First-principles data

According to HSE06 hybrid DFT, hafnium-site calcium neighboring hafnium-site tin (CaHf–SnHf) in monoclinic hafnia (remark: some electrons of Ca_Hf–Sn_Hf(-4) may be the host's own) has a binding energy (positive if they attract) (Ca_Hf(-2) + Sn_Hf(-2) → Ca_Hf–Sn_Hf(-4)) of -0.65 eV.